compound & space group & system & method & result \\
\hline
WMoSe$_{4}$ & C2/m, no. 12 & two-dimensional crystal, number of layers: 1 & PBE+D3(BJ) & mean distance to the nearest neighbour 2.532 Å; height between the outermost atoms 3.360 Å; lattice constant a 3.285 Å; lattice constant b 5.690 Å \\
CdSb & Pbca & (001) surface, 12.7 Å film & DFT-LDA & mean distance to the nearest neighbour 2.753 Å; distance between the film's outermost nuclei 10.62 Å; shortest distance between two atoms 2.723 Å \\
LiBiCl$_{4}$ & C2/m, no. 12 & two-dimensional crystal, 2-layer & PBE+D3(BJ) & mean distance to the nearest neighbour 2.627 Å; height between the outermost atoms 9.079 Å; mean spacing of the layers 5.940 Å \\
AlGa3Te2Se2 & - & sheet & GGA-PBEsol & mean distance to the nearest neighbour 2.508 Å; height between the outermost atoms 4.943 Å; lattice constant a 3.905 Å; lattice constant b 6.756 Å; mean distance from Al to its 4 nearest neighbours 2.583 Å; mean distance from Ga to its 4 nearest neighbours 2.527 Å \\